gaseous Zr(MeCp)(OMe) (name: methoxo(methylcyclopentadienyl)zirconium) was studied in ωB97M-V//ωB97X-D3(BJ) (remark: a ground state's spin is unsure), where its Zr 5s character of the added electron's orbital in the geometry-optimised anion equals 56 %, its Zr 4d character of the added electron's orbital in the geometry-optimised anion equals 32 %, its added-electron orbital character not attributable to occupied free-atom shells (geometry-optimized anion) equals 9 % and its r.m.s. radius of the attached electron's orbital in the geometry-optimised anion equals 2.7 Å. gaseous Zr(O)H (name: hydridooxozirconium) was studied in ωB97M-V//ωB97X-D3(BJ), where its Zr 5s character of the added electron's orbital in the geometry-optimised anion equals 57 %, its Zr 4d character of the added electron's orbital in the geometry-optimised anion equals 24 %, its added-electron orbital character not attributable to occupied free-atom shells (geometry-optimized anion) equals 14 % and its r.m.s. radius of the attached electron's orbital in the geometry-optimised anion equals 2.3 Å. Within ωB97M-V//ωB97X-D3(BJ), gaseous ZrF2(OH) (name: difluoro(hydroxo)zirconium) is found to have a Zr 5s character of the added electron's orbital in the geometry-optimised anion of 50 %, a Zr 4d character of the added electron's orbital in the geometry-optimised anion of 44 %, an added-electron orbital character not attributable to occupied free-atom shells (geometry-optimized anion) of 5 % and a r.m.s. radius of the attached electron's orbital in the geometry-optimised anion of 2.2 Å. Within ωB97M-V//ωB97X-D3(BJ), gaseous ZrOI (name: iodooxozirconium) (remark: spin-contaminated) is found to have a Zr 5s character of the added electron's orbital in the geometry-optimised anion of 63 %, a Zr 4d character of the added electron's orbital in the geometry-optimised anion of 13 %, an added-electron orbital character not attributable to occupied free-atom shells (geometry-optimized anion) of 17 % and a r.m.s. radius of the attached electron's orbital in the geometry-optimised anion of 2.3 Å. Within ωB97M-V//ωB97X-D3(BJ), gaseous ZrOBr (name: bromooxozirconium) (remark: spin-contaminated) is found to have a Zr 5s character of the added electron's orbital in the geometry-optimised anion of 54 %, a Zr 4d character of the added electron's orbital in the geometry-optimised anion of 39 %, an added-electron orbital character not attributable to occupied free-atom shells (geometry-optimized anion) of 6 % and a r.m.s. radius of the attached electron's orbital in the geometry-optimised anion of 2.0 Å. gaseous ZrFCl (name: chlorofluorozirconium) was studied in ωB97M-V//ωB97X-D3(BJ) (remark: a ground state's spin is unsure), where its Zr 5s character of the added electron's orbital in the geometry-optimised anion equals 70 %, its Zr 4d character of the added electron's orbital in the geometry-optimised anion equals 26 % and its r.m.s. radius of the attached electron's orbital in the geometry-optimised anion equals 2.3 Å. gaseous ZrCl(OH) (name: chloro(hydroxo)zirconium) was studied in ωB97M-V//ωB97X-D3(BJ), where its Zr 5s character of the added electron's orbital in the geometry-optimised anion equals 68 %, its Zr 4d character of the added electron's orbital in the geometry-optimised anion equals 27 %, its added-electron orbital character not attributable to occupied free-atom shells (geometry-optimized anion) equals 5 % and its r.m.s. radius of the attached electron's orbital in the geometry-optimised anion equals 2.4 Å. gaseous ZrF3 (name: zirconium trifluoride) was studied in ωB97M-V//ωB97X-D3(BJ), where its Zr 5s character of the added electron's orbital in the geometry-optimised anion equals 51 %, its Zr 4d character of the added electron's orbital in the geometry-optimised anion equals 45 % and its r.m.s. radius of the attached electron's orbital in the geometry-optimised anion equals 2.1 Å.